DFT results

Crystal & Case & Method & Remark & Result \\
\hline
bare θ-TaN(0001), ending in Ta & surface Ta atom (bonded to H and 3 N, and to O of the adsorbate; level with the adsorbate-free surface's top heavy atom; one of 2 alike) beside reacted MeOH (split into CH3O (on Ta) and H (on Ta)), coverage 1.12 per nm² & PBEsol ΔSCF on r2SCAN+rVV10 geometries & its lab check passed, but had no case like this; the surface is metastable, as it has a lower form; other products may be lower & core-level Ta 4f7/2 binding-energy shift (relative to the substrate's own line) -0.31 eV \\
(0001)-oriented hexagonal La₂O₃ with a hydroxylated surface carrying 10.0 OH sites per nm² & Ta atom (in C6H18N3Ta; bonded to 3 N, and to 3 O of the surface) of the adsorbed product of the step O-H* + O-Ta(NMe2)4* → (O)2Ta(NMe2)3* + HNMe2 (earlier: Ta(NMe2)5 binds at O-H and loses NMe2 as HNMe2), coverage 0.83 per nm² & HSE06 ΔSCF on r2SCAN+rVV10 geometries & not checked against measurements; one of several forms of this termination; the surface is metastable, as it has a lower form; the product may have lower forms; a little less sure, as it converged slowly; less sure for a transition metal in a compound & core-level Ta 4f7/2 binding-energy shift (relative to Ta bonded to 5 N in gaseous Ta(NMe2)5) -1.21 eV \\
(0001)-oriented β-Si₃N₄ with 6.0 F per nm² and 6.0 NH per nm² & Ta atom (bonded to 5 Cl, and to F of the surface) of intact adsorbed TaCl5, coverage 0.67 per nm² & r2SCAN ΔSCF on r2SCAN+rVV10 geometries & not checked against measurements; less sure, as electrons probably drifted into a level that the hole pulls down; less sure for a transition metal in a compound & core-level Ta 4f7/2 binding-energy shift (relative to Ta bonded to 5 Cl in gaseous TaCl5) -1.02 eV; final-state (screening) part of the Ta 4f7/2 shift (relative to Ta bonded to 5 Cl in gaseous TaCl5) -0.95 eV \\
F-terminated Si(100)-(2×1) (one F per dimer atom) & Ta atom (in C8H24N4Ta; bonded to 4 N, and to F of the surface) of reacted Ta(NMe2)5 (split into C8H24FN4Ta (with F from the slab, with no bond to the surface) and C2H6N (on Si)), coverage 0.85 per nm² & HSE06 ΔSCF on r2SCAN+rVV10 geometries & not checked against measurements; other products may be lower; less sure for a transition metal in a compound & core-level Ta 4f7/2 binding-energy shift (relative to Ta bonded to 5 N in gaseous Ta(NMe2)5) 0.96 eV \\
clean monoclinic HfO₂(001) surface & Ta atom (in C10H30N5Ta; bonded to 5 N, and to O of the surface) of reacted Ta(NMe2)5 (split into C8H24N4Ta (on Hf and O) and C2H6N (on Hf)), coverage 0.95 per nm² & r2SCAN ΔSCF on r2SCAN+rVV10 geometries & not checked against measurements; the surface is metastable, as it has a lower form; includes a rearrangement of the slab; other products may be lower; less sure for a transition metal in a compound & core-level Ta 4f7/2 binding-energy shift (relative to Ta bonded to 5 N in gaseous Ta(NMe2)5) 1.30 eV; initial-state part of the Ta 4f7/2 shift (relative to Ta bonded to 5 N in gaseous Ta(NMe2)5) 2.23 eV; final-state (screening) part of the Ta 4f7/2 shift (relative to Ta bonded to 5 N in gaseous Ta(NMe2)5) -0.93 eV \\